Calculated properties

compound; symmetry; case; functional; result; lab value
Ag2 Cd1 Sn1 Te4; I-42m; -; r²SCAN+rVV10; magnetic moment 0.00 μB per atom; -
Mo2 O6 Sr1; P-1; -; the learned potential PET-MAD, at its own relaxed structure and not DFT's; "volume in a learned potential, at its own relaxed structure 14.33 Å³ per atom; formation energy in a learned potential, at its own relaxed structures -2.428 eV per atom; energy above rivals in a learned potential, at its own relaxed structures 124 meV per atom"; -
Mo2 O6 Si1; C2/m; -; r2SCAN meta-GGA; volume 11.2 Å³ per atom; -
C1 O6 Pt1 Sn1; P2/m; -; r²SCAN+rVV10; formation energy -1.27 eV per atom; -
Be1 P1 V2(11-2); P2_1/m; -; r2SCAN meta-GGA; surface energy 2.04 J/m²; -
In3 Na1(011); Pnma; -; r2SCAN meta-GGA; surface energy 0.41 J/m²; -
Eu1 O4 Pr1 Ti1; Pc; -; r²SCAN+U; formation energy -3.37 eV per atom; -
Fe2 Ga1 O6 Rb3; P2_1; -; r2SCAN meta-GGA; bulk modulus 62 GPa; -
BiAsS3; Pnma; -; r²SCAN+rVV10; "density 5.35 g/cm³; energy above competing phases 45 meV/atom; cohesive energy 3.23 eV/atom"; -
Fe3 Sn1; Pm-3m; -; r2SCAN meta-GGA; formation energy 0.09 eV per atom; -
CuAu-ordered Ga2SbAs; P-4m2; -; G0W0 with spin-orbit coupling; computed band gap 0.51 eV; GaAs0.5Sb0.5 (alloy, F-43m): band gap = 0.81 eV
Li8 Mn3 O15 Sn4; C2/m; -; r²SCAN+U; formation energy -2.08 eV per atom; -
Cu1 Ni4 Pd4; I4/mmm; -; GGA-PBEsol; bulk modulus 207 GPa; -
Cs6 Mg1 Sn6 Tl6; R-3; -; r²SCANh; magnetic moment 0.00 μB per atom; -
La1 Sr1; P-3; non-spin-polarized; r2SCAN meta-GGA; "density 4.02 g/cm³; cohesive energy 2.85 eV/atom; states at Fermi level 1.529 per eV per atom"; -
Mg2Sc2Te5; P-1; -; r2SCAN meta-GGA; formation energy -1.23 eV per atom; -